First-principles data

We ran LDA+U on Mg3ZnO4 [Pm-3m] (+2.4% uniaxial strain along [111]) and found that its energy difference ΔE with respect to the unstrained lattice is 4.968 meV/atom and its σ (uniaxial, tension positive) is 7.835 GPa.

We ran SevenNet-0 (machine-learned potential) on a nanosheet of MoReSe₄ (-1.6% uniaxial strain in its plane, at right angles to a shortest lattice vector) and found that its energy difference ΔE with respect to the unstrained lattice is 1.321 meV/atom and its 2D uniaxial stress σ (positive in tension) is -0.816 N/m.

We ran r²SCAN on IrCu₃Al₈ [C222] (-1.5% biaxial strain in the (010) plane) (remark: doubtful) and found that its energy difference ΔE with respect to the unstrained lattice is 5.014 meV/atom.

We ran MACE-MPA-0 (machine-learned potential) on K₄ZnAsP [R3m] (+3% uniaxial strain along [11-20], other dimensions held) and found that its energy difference ΔE with respect to the unstrained lattice is 2.556 meV/atom and its σ (uniaxial, tension positive) is 0.737 GPa.

We ran MACE-MPA-0 (machine-learned potential) on ScCu3In2O6 [C2/m] (-2.25% uniaxial strain along [100]) and found that its energy difference ΔE with respect to the unstrained lattice is 3.648 meV/atom and its σ (uniaxial, tension positive) is -3.582 GPa.

When ordered PtGe₀.₂₅Si₀.₇₅ [Pm] (+0.5% uniaxial strain along [010]) is calculated with MACE-MPA-0 (machine-learned potential), the energy difference ΔE with respect to the unstrained lattice is 0.151 meV/atom and the σ (uniaxial, tension positive) is 0.617 GPa.

When a nanosheet of W₃S₅Te (+1.5% biaxial strain in its plane) is calculated with GFN1-xTB (tight binding), the energy difference ΔE with respect to the unstrained lattice is 5.104 meV/atom and the avg. in-plane σ2D (tension > 0) is 1.756 N/m.

When HfWO4 [Pmn21] (-1.2% biaxial strain in the (001) plane) is calculated with PET-OMat-S (machine-learned potential) (remark: doubtful: it relaxed to a cell whose proportions differ from the given one's by over 8%), the energy difference ΔE with respect to the unstrained lattice is 3.018 meV/atom and the average of the two in-plane principal stresses (tension taken as positive) is -3.223 GPa.

We ran PET-OMat-S (machine-learned potential) on GaBP₂ [P3m1] (+1.6% biaxial strain in the (0001) plane) and found that its energy difference ΔE with respect to the unstrained lattice is 5.455 meV/atom and its average of the two in-plane principal stresses (tension taken as positive) is 3.311 GPa.

We ran DFT-LDA on Sb2Te3 [R-3m] (-1.5% biaxial strain in the (0001) plane) and found that its energy difference ΔE with respect to the unstrained lattice is 3.183 meV/atom and its average of the two in-plane principal stresses (tension taken as positive) is -1.067 GPa.

We ran PBE+D3(BJ) on Sn₄GeS₅Se₅ [P3m1] (-2% uniaxial strain along [11-20]) and found that its energy difference ΔE with respect to the unstrained lattice is 2.979 meV/atom and its σ (uniaxial, tension positive) is -2.032 GPa.

When In4GaAl2P7 [R3m] (-1% uniaxial strain along [0001]) is calculated with MACE-MPA-0+D3(BJ) (machine-learned potential), the energy difference ΔE with respect to the unstrained lattice is 0.913 meV/atom and the σ (uniaxial, tension positive) is -1.246 GPa.

We ran PET-OMAD-S (machine-learned potential) on KLiTe [P4/nmm] (+3% biaxial strain in the (001) plane) and found that its energy difference ΔE with respect to the unstrained lattice is 5.418 meV/atom and its average of the two in-plane principal stresses (tension taken as positive) is 0.959 GPa.

We ran PET-OMat-S (machine-learned potential) on SnSi4C5 [R3m] (+1.5% uniaxial strain along [11-20]) and found that its energy difference ΔE with respect to the unstrained lattice is 2.923 meV/atom and its σ (uniaxial, tension positive) is 5.314 GPa.

We ran PW91 on TiPtSi [F4̄3m] (-2.4% biaxial strain in the (001) plane) and found that its energy difference ΔE with respect to the unstrained lattice is 12.82 meV/atom and its average of the two in-plane principal stresses (tension taken as positive) is -4.809 GPa.

When Li₄TiCO₆ [C2] (-3% biaxial strain in the (001) plane, other dimensions held) is calculated with MACE-MPA-0 (machine-learned potential), the energy difference ΔE with respect to the unstrained lattice is 11.07 meV/atom and the average of the two in-plane principal stresses (tension taken as positive) is -6.099 GPa.

When AgAuCuSn [P3m1] (-3% biaxial strain in the (0001) plane, other dimensions held) is calculated with r²SCAN (remark: doubtful), the energy difference ΔE with respect to the unstrained lattice is 24.25 meV/atom.

When ZrTiInN [P6̄m2] (-2.25% biaxial strain in the (0001) plane, other dimensions held) is calculated with MACE-MPA-0 (machine-learned potential), the energy difference ΔE with respect to the unstrained lattice is 16.79 meV/atom and the average of the two in-plane principal stresses (tension taken as positive) is -7.982 GPa.

We ran GGA-PBE on cubic spinel ZnIn₂O₄ (+2.4% uniaxial strain along [001], other dimensions held) and found that its energy difference ΔE with respect to the unstrained lattice is 4.144 meV/atom and its σ (uniaxial, tension positive) is 4.455 GPa.

We ran PET-OMAD-S (machine-learned potential) on a nanosheet of TiSTe (+2% biaxial strain in its plane) and found that its energy difference ΔE with respect to the unstrained lattice is 6.821 meV/atom and its avg. in-plane σ2D (tension > 0) is 1.477 N/m.

When a sheet of WMoS4 (+2% biaxial strain in its plane) is calculated with Stillinger-Weber (force field), the energy difference ΔE with respect to the unstrained lattice is 9.688 meV/atom and the avg. in-plane σ2D (tension > 0) is 2.619 N/m.

We ran PET-MAD-S 1.6 (machine-learned potential) on a sheet of HfZrO4 (+2% uniaxial strain in its plane, at right angles to a shortest lattice vector) and found that its energy difference ΔE with respect to the unstrained lattice is 5.893 meV/atom and its 2D uniaxial stress σ (positive in tension) is 3.057 N/m.

When GeSi₂C₂Sn [P3m1] (+1.6% uniaxial strain along [11-20]) is calculated with SevenNet-0 (machine-learned potential), the energy difference ΔE with respect to the unstrained lattice is 1.614 meV/atom and the σ (uniaxial, tension positive) is 2.102 GPa.

When lonsdaleite (C) [P6₃/mmc] (-2% biaxial strain in the (0001) plane) is calculated with GGA-PBEsol (remark: doubtful), the energy difference ΔE with respect to the unstrained lattice is 19.60 meV/atom.

We ran GGA-PBEsol on rock-salt ScN [Fm-3m] (+2% biaxial strain in the (001) plane, other dimensions held) and found that its energy difference ΔE with respect to the unstrained lattice is 13.78 meV/atom and its average of the two in-plane principal stresses (tension taken as positive) is 9.328 GPa.

We ran PET-MAD-S 1.6 (machine-learned potential) on GeCSi₆ [Cm] (-2.4% biaxial strain in the (100) plane) and found that its energy difference ΔE with respect to the unstrained lattice is 13.77 meV/atom and its average of the two in-plane principal stresses (tension taken as positive) is -5.177 GPa.

We ran PET-OMAD-S (machine-learned potential) on Mg₂TiGeO₆ [R3] (-3% biaxial strain in the (0001) plane, other dimensions held) and found that its energy difference ΔE with respect to the unstrained lattice is 27.70 meV/atom and its average of the two in-plane principal stresses (tension taken as positive) is -15.77 GPa.

When NiAl₇ [Cmmm] (-1% uniaxial strain along [100]) is calculated with EAM (force field), the energy difference ΔE with respect to the unstrained lattice is 0.444 meV/atom and the σ (uniaxial, tension positive) is -0.923 GPa.

When TaW6 [C2/m] (-3.6% biaxial strain in the (001) plane) is calculated with GFN1-xTB (tight binding), the energy difference ΔE with respect to the unstrained lattice is 72.77 meV/atom and the average of the two in-plane principal stresses (tension taken as positive) is -19.46 GPa.

When Cd₆S₃SeTe₂ [P3m1] (+3% biaxial strain in the (11-20) plane, other dimensions held) is calculated with DFT-LDA, the energy difference ΔE with respect to the unstrained lattice is 17.64 meV/atom and the average of the two in-plane principal stresses (tension taken as positive) is 3.329 GPa.

When TiSnS₄ [Imma] (-4.5% biaxial strain in the (001) plane, other dimensions held) is calculated with GGA-PBE, the energy difference ΔE with respect to the unstrained lattice is 32.03 meV/atom and the average of the two in-plane principal stresses (tension taken as positive) is -5.421 GPa.

When TiSiC₂ [P3m1] (+1.2% biaxial strain in the (0001) plane) is calculated with PET-OMAD-S+D3(BJ) (machine-learned potential), the energy difference ΔE with respect to the unstrained lattice is 3.653 meV/atom and the average of the two in-plane principal stresses (tension taken as positive) is 4.187 GPa.